Simulation summary

Hf₃LuC₄ in No. 65 by DFT (r2SCAN) → calculated bandgap 0.00 eV
La2Co2O5 in Pnma by r²SCAN+U → average volume per atom 13.8 Å^3/atom
BeLiP in No. 186 by HSE06+D3 → formation energy -0.69 eV/atom
HfGeO₄ in No. 141, temperature: 300 by DFT (r2SCAN) → lattice contribution to the c-axis thermal conductivity at 300 K from Boltzmann transport theory at the r2SCAN level 14.33 W m⁻¹ K⁻¹, ratio of lattice thermal conductivity to coefficient of linear thermal expansion at 300 K (r2SCAN) 4.69 MW/m
GeSb₂O₅ in No. 36 by vdW-DF-cx → formation energy -1.47 eV/atom
Si₈BC₆N in No. 6, no spin by DFT (r2SCAN) → theoretical density 3.18 g/cc, cohesive energy 6.17 eV/atom, N(EF) 0.028 per eV per atom
GaSc₃C in No. 221 by DFT (r2SCAN) → formation energy -0.79 eV/atom
NbTaTl₂O₆ in No. 74 by DFT (r2SCAN) → calculated Kane energy at the minimum direct band gap 0.33 eV
NbAu4 in I4/mmm by DFT (r2SCAN) → majority-minus-minority spin polarisation of the current 0.00 %, minimum plasma frequency over all directions 5.03 eV, free-carrier plasma frequency along the direction where it is highest 6.61 eV, ρλ 10.3 10⁻¹⁶ Ω m², ρ × λ (best axis) 9.1 10⁻¹⁶ Ω m², resistivity scaling figure of merit ρ0 × λ (worst axis) 13.8 10⁻¹⁶ Ω m²
RbZn2InO4 in R-3m, temperature: 300, mass of: Rb, mass: 39.1 by Boltzmann equation in r²SCAN, with Rb's mass set to 39.1 → directionally averaged κL at 300 K from the r2SCAN phonon BTE with one element's mass altered 12.77 W m⁻¹ K⁻¹, maximum directional κL at 300 K from the r2SCAN phonon Boltzmann transport equation with one element's mass modified 15.23 W m⁻¹ K⁻¹, minimum over directions of the lattice thermal conductivity κl at 300 K from r2SCAN Boltzmann transport with mass substitution on one element 7.83 W m⁻¹ K⁻¹, r2SCAN-BTE phonon thermal conductivity anisotropy factor (highest/lowest direction) at 300 K after changing the atomic mass of one element 1.94, isotopically pure average lattice thermal conductivity at 300 K (r2SCAN, BTE, one element's mass changed) 13.11 W m⁻¹ K⁻¹, mean fractional linewidth ⟨Γ/ω⟩ at T = 300 K from the phonon BTE (r2SCAN, one element assigned a different mass) 1.76 %
AuAg₃Sb₄Te₄ in No. 7, temperature: 600, bands: hse06, carriers: holes, doping: 19 by phonons at Γ and the response to a field (r²SCAN+rVV10) → εs (AMSET input) 33.6, effective polar-optical-phonon (POP) energy 12 meV
AlGa₂As₃ in No. 36 by HSEsol → formation energy -0.49 eV/atom
K8Na6Cu30Au15 in P4/mmm, wavelength: 633, thickness: 10 by DFT (r2SCAN) → lowest plasma energy Ep over electric-field directions 1.00 eV, ωp,mid/ωp,max (principal values) 1, photon-energy span of the optically clear window above the lowest-lying plasmon mode 0.00 eV, reflectance at 633 nm 32 %, −ε1/ε2 at 633 nm 0.00, color coordinate L* 68
RhSbTe in No. 198, temperature: 300 by DFT (r2SCAN) → phonon thermal conductivity κph in the direction where it is highest, from the Boltzmann equation with r2SCAN at 300 K 16.40 W m⁻¹ K⁻¹, κL (avg., isotopically pure, 300 K, r2SCAN-BTE) 17.28 W m⁻¹ K⁻¹, four-phonon (4ph) share of scattering among the phonons responsible for heat transport at 300 K from the Peierls–Boltzmann equation in r2SCAN 5.7 %, phonon mean free path at 50% cumulative lattice thermal conductivity at 300 K (BTE, r2SCAN) 74.2 nm, κL along a at 300 K (BTE, r2SCAN) 16.40 W m⁻¹ K⁻¹, κph(300 K) parallel to b from the Peierls–Boltzmann equation at the r²SCAN level 16.40 W m⁻¹ K⁻¹
ReRb₃O₅ in No. 2, (010) surface by DFT (r2SCAN) → surface energy 0.22 J/m²
Al₆Zn₁₁Na₂ in No. 166 by DFT (PBEsol) → theoretical density 4.98 g/cc, N(EF) 0.27 per eV per atom
pyrite-type SiN₂ by hybrid DFT (HSE06) → calculated minimum vertical gap between the valence and conduction bands 7.32 eV
Mo₂WO₆ in No. 102 by r²SCAN+U → largest site-resolved magnetic moment 1.62 μ_B, magnetic polarization J 0.67 T, absolute spin polarisation at the Fermi level 100 %, energy advantage of parallel spin alignment over the best alternative arrangement 14 meV per magnetic atom
Al₃YO₆ in No. 12, (131) surface by DFT (r2SCAN) → ionization potential 6.17 eV
ordered Sn₀.₅Ge₀.₅S in No. 14, temperature: 600, bands: hse06, carriers: electrons, doping: 19 by AMSET without the carriers' screening of phonons (r²SCAN's bands fitted to HSE06's, with spin-orbit coupling) → μn at 600 K from AMSET 44 cm²/(V s), AMSET-calculated n-type mobility at 600 K along the axis with the second-highest mobility 40 cm²/(V s), Fröhlich scattering fraction for electrons in the impurity-free crystal at 600 K 95 %, inverse electron lifetime due to polar phonons in the impurity-free crystal at 600 K 102.5 per ps, electron drift mobility μ computed using AMSET at a carrier density of 10¹⁹ cm⁻³ and 600 K 40 cm²/(V s), n-type electrical conductivity from AMSET at a carrier density of 10¹⁹ cm⁻³ and T = 600 K 64 S/cm
Au₅Ag₂Pd₅ in No. 115 by DFT (r2SCAN) → calculated bandgap 0.00 eV
Ba2AlNbO6 in Fm-3m by DFT (r2SCAN) → bulk modulus 175 GPa
Y3SbTe6 in C2/m by r²SCAN+rVV10 → static εr 25.7
SnGa₂ZnAs₄ in No. 121 by hybrid DFT (HSE06) → calculated bandgap 0.95 eV
Co2P in P-6 by DFT (r2SCAN) → shear modulus G 103 GPa, modulus of elasticity in tension 269 GPa
IrPS in No. 198 by DFT (r2SCAN) → theoretical density 9.31 g/cc, formation energy with respect to competing phases 14 meV/atom, cohesive energy 5.36 eV/atom [experiment: IrPS (pyrite type): density 9.4 g/cm³ (298 K, X-ray density)]
Al₂MgTe₄ in No. 121, (114) surface by r²SCAN+rVV10 (remark: perhaps lowered by a distortion) → surface energy 0.52 J/m²
Sn₂Rb₂S₃ in No. 199 by r²SCAN+rVV10 → theoretical density 3.41 g/cc, formation energy with respect to competing phases 60 meV/atom, cohesive energy 3.45 eV/atom
KCu2VO4 in Pmn21 by hybrid DFT (HSE06) → net spin moment 0.00 μ_B/atom
WYB₄ in No. 55, (041) surface by r²SCAN+rVV10 → surface energy 2.76 J/m²
marcasite-type RuP₂ in No. 58, (010) surface by DFT (r2SCAN) → surface energy 1.72 J/m²
zinc blende AlP by hybrid DFT (HSE06) → calculated bandgap 2.29 eV [experiment: band gap 2.45 eV (300 K)]